BaCaTiSe4 (P4/nbm) by SevenNet-0 (machine-learned potential) (remark: doubtful: the cell is unstable against strain in DFT) => elastic constant C11 28.59 GPa, elastic constant C12 8.14 GPa, elastic constant C13 10.03 GPa, elastic constant C33 47.44 GPa, elastic constant C44 -132.8 GPa
FeLiO6Cl (P312, no. 149) by MACE-MPA-0 (machine-learned potential) => elastic constant C11 121.2 GPa, elastic constant C12 75.72 GPa, elastic constant C13 7.80 GPa, elastic constant C33 35.51 GPa, elastic constant C44 -3.70 GPa
Cs2RbAs (Fm-3m, no. 225) by PET-MAD-S 1.6 (machine-learned potential) => elastic constant C11 10.33 GPa, elastic constant C12 14.86 GPa, elastic constant C44 11.92 GPa
Zn2AuGe (P63/mmc, no. 194) by GGA-PBEsol (remark: doubtful: the cell is unstable against strain in DFT) => elastic constant C11 69.38 GPa, elastic constant C12 130.7 GPa, elastic constant C13 71.71 GPa, elastic constant C33 157.2 GPa, elastic constant C44 3.17 GPa
Li3Te2 (P4mm, no. 99) by SevenNet-0 (machine-learned potential) (remark: doubtful: the cell is unstable against strain in DFT) => elastic constant C11 21.59 GPa, elastic constant C12 31.78 GPa, elastic constant C13 22.06 GPa, elastic constant C33 39.91 GPa, elastic constant C44 10.69 GPa
CrW2Si2C5 (P3m1, no. 156) by SevenNet-l3i5 (machine-learned potential) => elastic constant C11 242.8 GPa, elastic constant C12 338.8 GPa, elastic constant C13 198.3 GPa, elastic constant C33 452.7 GPa, elastic constant C44 -363.7 GPa
Ni2PdTiGe2 (P4mm, no. 99) by SevenNet-0 (machine-learned potential) => elastic constant C11 170.8 GPa, elastic constant C12 131.3 GPa, elastic constant C13 132.3 GPa, elastic constant C33 201.0 GPa, elastic constant C44 -5.78 GPa
GaAgZr2 (Fm-3m, no. 225) by PET-MAD-S 1.6 (machine-learned potential) => elastic constant C11 96.46 GPa, elastic constant C12 128.7 GPa, elastic constant C44 41.81 GPa
GaSc3 (I4/mmm, no. 139) by PET-OMat-S (machine-learned potential) (remark: doubtful: the cell is unstable against strain in DFT) => elastic constant C11 14.14 GPa, elastic constant C12 115.9 GPa, elastic constant C13 48.61 GPa, elastic constant C33 71.95 GPa, elastic constant C44 33.42 GPa
AlRhZrBa (F-43m, no. 216) by GGA-PBEsol (remark: doubtful: the cell is unstable against strain in DFT) => elastic constant C11 113.4 GPa, elastic constant C12 81.76 GPa, elastic constant C44 -15.43 GPa
AlFe2Ge (P4/mmm, no. 123) by GGA-PBEsol => elastic constant C11 379.2 GPa, elastic constant C12 106.1 GPa, elastic constant C13 151.6 GPa, elastic constant C33 339.3 GPa, elastic constant C44 133.6 GPa, Poisson's ratio (Hill average) 0.269
In2B2P3As (R3m, no. 160) by DFT-LDA (remark: doubtful: the cell is unstable against strain in DFT) => elastic constant C11 104.5 GPa, elastic constant C12 42.84 GPa, elastic constant C13 77.89 GPa, elastic constant C33 185.1 GPa, elastic constant C44 -2.49 GPa
NiPdZrGe (F-43m, no. 216) by GGA-PBEsol (remark: doubtful: the cell is unstable against strain in DFT) => elastic constant C11 155.7 GPa, elastic constant C12 177.9 GPa, elastic constant C44 -31.34 GPa
Mo2ZrSe8 (P-3m1, no. 164) by PET-OMAD-S+D3(BJ) (machine-learned potential) (remark: doubtful: it relaxed to a cell whose proportions differ from the given one's by over 8%) => elastic constant C11 51.96 GPa, elastic constant C12 65.81 GPa, elastic constant C13 24.47 GPa, elastic constant C33 26.86 GPa, elastic constant C44 9.84 GPa
SnCoBa2 (R3m, no. 160) by PET-OMat-S (machine-learned potential) => elastic constant C11 34.09 GPa, elastic constant C12 19.74 GPa, elastic constant C13 -0.46 GPa, elastic constant C33 -2.12 GPa, elastic constant C44 -0.79 GPa
Tl2HgCl2 (I4/mmm, no. 139) by PET-MAD-S 1.6 (machine-learned potential) => elastic constant C11 7.69 GPa, elastic constant C12 13.96 GPa, elastic constant C13 7.38 GPa, elastic constant C33 13.40 GPa, elastic constant C44 -1.12 GPa
AgRbBr2 (P4/nmm, no. 129) by GGA-PBEsol (remark: doubtful: the cell is unstable against strain in DFT) => elastic constant C11 15.84 GPa, elastic constant C12 28.53 GPa, elastic constant C13 10.00 GPa, elastic constant C33 32.91 GPa, elastic constant C44 3.16 GPa
In2ThF6 (P-62m, no. 189) by GGA-PBEsol (remark: doubtful: the cell is unstable against strain in DFT) => elastic constant C11 29.98 GPa, elastic constant C12 81.52 GPa, elastic constant C13 32.14 GPa, elastic constant C33 112.1 GPa, elastic constant C44 7.58 GPa
ScNaSSe (P3m1, no. 156) by PET-OMat-S (machine-learned potential) (remark: doubtful: the cell is unstable against strain in DFT) => elastic constant C11 82.12 GPa, elastic constant C12 26.03 GPa, elastic constant C13 26.39 GPa, elastic constant C33 87.86 GPa, elastic constant C44 -7.52 GPa
SnAgSb (F-43m, no. 216) by PET-OMat-S+D3(BJ) (machine-learned potential) => elastic constant C11 90.23 GPa, elastic constant C12 56.20 GPa, elastic constant C44 -3.28 GPa
Zn2AlBa (Fm-3m, no. 225) by MACE-MPA-0 (machine-learned potential) => elastic constant C11 59.05 GPa, elastic constant C12 22.89 GPa, elastic constant C44 -15.56 GPa
Na2TeI6 (P-31m) by MACE-MPA-0+D3(BJ) (machine-learned potential) => elastic constant C11 17.74 GPa, elastic constant C12 6.64 GPa, elastic constant C13 2.16 GPa, elastic constant C33 9.54 GPa, elastic constant C44 0.58 GPa
SrHg2Ga2 (I4/mmm) by MACE-MPA-0 (machine-learned potential) => elastic constant C11 50.06 GPa, elastic constant C12 32.07 GPa, elastic constant C13 39.85 GPa, elastic constant C33 62.52 GPa, elastic constant C44 -22.69 GPa
LaLiS2 (P-3m1, no. 164) by SevenNet-0 (machine-learned potential) => elastic constant C11 68.18 GPa, elastic constant C12 29.58 GPa, elastic constant C13 9.29 GPa, elastic constant C33 73.89 GPa, elastic constant C44 -2.00 GPa